Computed values

Crystal	Space group	Case	Method	Remark	Result
Ga2Se5	I4/m	Sn substituting for Ga, 1 in 8	DFT (PBEsol)	-	ΔE_sub 1.24 eV
(010) Co₄NiPd surface	Amm2, #38	7.6 Å slab	r2SCAN meta-GGA	-	surface energy 2.13 J m⁻²
Ag2CuAl	P4mm	-	PET-MAD-S 1.6 (machine-learned potential)	doubtful: it relaxed to a cell whose proportions differ from the given one's by over 8%; without LO-TO splitting	highest-frequency Γ mode without LO–TO splitting 265 cm^-1
(100) B₂V₂Zr surface	I4/mmm, #139	6.8 Å slab	DFT (PBEsol)	-	surface energy 3.32 J m⁻²
Co₅Ni₂Ru₃	Cm, #8	-	MACE-MPA-0 (machine-learned potential)	-	Voigt–Reuss–Hill shear modulus 110.8 GPa; E_VRH 285.4 GPa; max. Γ phonon freq. (computed cell) 244.3 cm^-1; polycrystalline Poisson's ratio ν (Hill average) 0.287; longitudinal sound velocity vl (polycrystalline) 6.096 km s⁻¹; polycrystalline transverse sound velocity 3.330 km s⁻¹
Co₃Hf₂Mn	P6₃/mmc, #194	-	r2SCAN meta-GGA	not the ground state	near-Fermi-level density of states (DOS, window half-width ≈ 0.4 eV) 0.889 states/eV per atom; spin polarization near the Fermi level -26.49 %; maximum site-projected spin moment 2.889 μB
Mg2Zn3S3Te2	R3m	-	DD-r2SCANH	-	calculated widest band gap in the vicinity of the Fermi level 1.978 eV; calculated E_gap (HOMO-LUMO) 1.978 eV
(001) Cu₅Pt₂ surface	C2/c, #15	17.0 Å slab	HSE06 hybrid DFT	-	near-Fermi-level density of states (DOS, window half-width ≈ 0.2 eV) 0.255 states/eV per atom
(110) NbPd₂ surface	I4/mmm, #139	4.7 Å slab	optB88-vdW	-	calculated electronic band gap 0.00 eV
PdS₈Ti₄	C2/m, #12	phosphorus atom occupying a sulfur lattice site (site 1 of 3), 1 in every 16 substituted	DFT (PBEsol)	-	near-Fermi-level density of states (DOS, window half-width ≈ 0.4 eV) 0.384 states/eV per atom
Nb2Co	I4/mcm	(101) surface, 5.7 Å film	HSE06 hybrid DFT	-	near-Fermi-level density of states (DOS, window half-width ≈ 0.2 eV) 0.855 states/eV per atom
ClFH₈N₂	F4̄3m, #216	-	MS2	-	electron effective mass m* 0.45 m0
Hf₂NbTe₆	-	neutral missing tellurium atom (next to 1 Hf and 2 Nb) in a sheet, simulation box of 27 atoms	r2SCAN meta-GGA	-	thickness d from the bottommost to the topmost atom 3.765 Å; mean outward relaxation of the nearest neighbours around the defect 0.448 Å; maximum host-atom displacement 0.537 Å
SnGe5SSe5	Pm	-	HSE06 hybrid DFT	-	calculated widest band gap in the vicinity of the Fermi level 0.422 eV; calculated E_gap (HOMO-LUMO) 0.422 eV
Ti4RhCo	P4/mmm	-	DFT (PBEsol)	-	volume 14.3 Å³/atom
MoV₁₀	C2/m, #12	-	PBEsol+DMFT	-	largest local d moment surviving at long times in the paramagnet 0.336 μB; maximum equal-time d-shell moment 1.922 μB; quasiparticle mass renormalisation 1.326